Crystal  Symmetry  Method  Result
MgB12C2  C2/c  r²SCAN  per-axis rms displacement of Mg atoms from equilibrium at 298 K 0.076 angstrom; per-axis rms displacement of B atoms from equilibrium at 298 K 0.055 angstrom; per-axis rms displacement of C atoms from equilibrium at 298 K 0.052 angstrom
CaZnOS  P63mc  r²SCAN  per-axis rms displacement of Ca atoms from equilibrium at 298 K 0.096 angstrom; per-axis rms displacement of Zn atoms from equilibrium at 298 K 0.098 angstrom; per-axis rms displacement of O atoms from equilibrium at 298 K 0.092 angstrom; per-axis rms displacement of S atoms from equilibrium at 298 K 0.090 angstrom
ZrSi2O6  C2/c  r²SCAN  per-axis rms displacement of Zr atoms from equilibrium at 298 K 0.065 angstrom; per-axis rms displacement of Si atoms from equilibrium at 298 K 0.070 angstrom; per-axis rms displacement of O atoms from equilibrium at 298 K 0.091 angstrom
CoU2O6  P321  r²SCAN+U  per-axis rms displacement of Co atoms from equilibrium at 298 K 0.078 angstrom; per-axis rms displacement of U atoms from equilibrium at 298 K 0.060 angstrom; per-axis rms displacement of O atoms from equilibrium at 298 K 0.089 angstrom